Simulation summary

TM run on orthorhombic MgSiB4 (Cmmm, No. 65) (remark: doubtful: it includes the strain energy of another functional's geometry) finished: relative energy E_rel (reference: P6/mmm ordering) = -4.340 meV atom⁻¹
N12 run on orthorhombic ordered Ta0.5Nb0.5B2 (Pmmm, No. 47) (remark: doubtful: it includes the strain energy of another functional's geometry) finished: relative energy E_rel (reference: P6/mmm ordering) = -0.561 meV atom⁻¹
MS-PBEl run on YSiGe (P-6m2), P-6m2 order with 100% unlike pairs (remark: doubtful: it includes the strain energy of another functional's geometry) finished: relative energy E_rel (reference: P6/mmm ordering) = 15.49 meV atom⁻¹